crystal; symmetry; method; result
C8H10N2OS; P-1; r²SCAN+rVV10; "elastic constant (C24) -2.0 GPa; elastic constant (C25) 3.6 GPa; elastic constant (C26) 0.0 GPa; elastic constant (C34) -4.4 GPa; elastic constant (C35) 6.9 GPa; elastic constant (C36) -3.8 GPa"
Cu3Ge5Sr2; Ibam; DFT-r2SCAN; volume 19.0 Å³/atom